Computed values

formula & space group & system & theory & remark & result \\
\hline
ordered Mg$_{0.5}$Zn$_{0.5}$In$_2$N$_2$F$_2$ & F$\bar{4}$3m & - & GGA-PBE & doubtful & mean density of states in a window of roughly ±0.4 eV centred on E$_F$ 0.201 states/eV per atom \\
Ba$_2$ZrSnO$_6$ & P4/mmm & - & GGA-PBE & - & density 6.480 g/cm3; avg. NN distance r$_{NN}$ 2.268 Å; a 4.217 Å; c lattice constant 8.366 Å; mean distance between the tin site and the 6 closest atoms 2.098 Å \\
ordered In$_{0.5}$Ga$_{1.5}$O$_3$ & Cm & (100) plane strained biaxially by +3.6%, remaining dimensions unchanged & vdW-DF-C09 & - & electron effective mass m* 0.14 m_e \\
Ta$_5$WC$_2$N$_4$ & Cm & - & PET-OMat-S (machine-learned potential) & - & volume per atom 11.6 Å³/atom \\
In$_2$GaSb$_2$P & Cm & - & revPBE+D3(BJ) & doubtful: the pseudopotential, basis or grid may have caused an error & lowest Γ-point phonon frequency excluding acoustic modes (imaginary reported as negative) 14.17 1/cm \\
ordered CuGa$_{0.5}$Al$_{0.5}$O$_2$ & P$\bar{3}$m1 & - & r2SCAN meta-GGA & - & lowest Γ-point phonon frequency excluding acoustic modes (imaginary reported as negative) 63.20 1/cm \\
MgNiO$_2$ & R$\bar{3}$m & - & MACE-MPA-0 (machine-learned potential) & - & volume per atom 9.7 Å³/atom \\
TaNb$_2$N$_3$ & P$\bar{6}$m2 & - & RPBE & - & mean density of states in a window of roughly ±0.2 eV centred on E$_F$ 0.092 states/eV per atom \\